* copper germanate (C2/m, monoclinic): r²SCAN+U+rVV10 modulus of rigidity 35 GPa, Young's modulus E 93 GPa
* La12CoNi9Ir2Al12 (Pm), (001) surface: r²SCAN (remark: on the second side of (001), C next to La, H to Al and La) r2SCAN activation energy for dissociation of adsorbed CH4 0.82 eV, dissociative adsorption barrier of gas-phase CH4 (r2SCAN) 0.71 eV, energy of dissociatively adsorbed CH4 with adjacent fragments, using the r²SCAN functional -0.21 eV, CH4 dissociation TS energy (r2SCAN) 0.71 eV
* Ti2Ta2C2Sb (P63/mmc, hexagonal): r²SCAN enthalpy of formation -0.7 eV atom⁻¹
* CoTa2F12·2H2O (P-1, triclinic): r²SCAN+U+rVV10 (remark: the magnetic order is undecided) magnetization M 0.1 μ_B/atom
* Nb4P2S21 (C2, monoclinic): r²SCAN+rVV10 bulk modulus B 20 GPa
* Ba3Ge2Si2Te (Cm, monoclinic): r²SCAN+rVV10 volumetric mass density 4.67 g/cm³, formation energy ΔEcp relative to the most competing phases 50 meV atom⁻¹, cohesive energy of the solid 4.26 eV atom⁻¹
* Ba3NTe (Cmcm): r²SCAN volumetric mass density 5.07 g/cm³, formation energy ΔEcp relative to the most competing phases 76 meV atom⁻¹, cohesive energy of the solid 3.77 eV atom⁻¹, electronic density of states at the Fermi level N(EF) 0.30 per eV per atom
* (100)-oriented lanthanum rhodate surface (Pnma, orthorhombic): GGA-PBEsol surface energy γ 1.4 J m-2
* La3Ni (Pnma, orthorhombic): r²SCAN modulus of rigidity 12 GPa, Young's modulus E 31 GPa
* karrooite (magnesium dititanate): r²SCAN volumetric mass density 3.66 g/cm³, formation energy ΔEcp relative to the most competing phases -2 meV atom⁻¹, cohesive energy of the solid 6.44 eV atom⁻¹; vs measured: density = 3.66 g/cm³ (theoretical full density)
* CoPt2 (P63/mmc): r²SCAN theoretical bandgap energy 0.0 eV
* CsMgAs (P4/nmm, tetragonal): r²SCAN atomic volume 31 A^3/atom